Simulation summary

Crystal, Case, Method, Remark, Result
α-cristobalite SiO₂(101) slab with single (Q3) silanols at a coverage of 4.9 nm⁻², "F atom (bonded to Hf; one of 4 alike) of intact adsorbed HfF4, at a coverage of 0.61/nm²", r²SCAN ΔSCF on r²SCAN+rVV10 geometries, not checked against measurements, ΔBE(F 1s) vs. F bonded to Hf in HfF₄(g) -1.65 eV; initial-state contribution to the F 1s core-level shift relative to F bonded to Hf in gas-phase HfF₄ -0.89 eV; final-state component ΔE_final of the F 1s shift from F bonded to Hf in HfF₄ gas -0.76 eV
baddeleyite-type HfO₂, "H–F defect pair (Hᵢ–Fᵢ), charge 0, atom: F with 3 Hf at 2.11 to 2.46 Å and 6 O at 2.24 to 2.57 Å, part of the defect", PBEsol ΔSCF on r²SCAN geometries, "such values missed their lab check, which had only other elements", ΔE_B(F 1s) relative to F_O (q = +1) -1.77 eV
hydroxyl-covered (0001) face of alpha-Al₂O₃ bearing 15.3 bridged OH groups per square nanometre, "F atom (in F3Mo; bonded to Mo; accepting an H bond from O; one of 3 alike) of the adsorbed product of the step O-H* + (O)2MoF4* → (O)3MoF3* + HF (earlier: MoF6 binds at O-H and loses F as HF, then the grafted group loses F as HF to another O-H), at a coverage of 0.73/nm²", HSE06 ΔSCF on r²SCAN+rVV10 geometries, not checked against measurements; the product may have lower forms, ΔBE(F 1s) vs. F bonded to Mo in MoF₆(g) -5.01 eV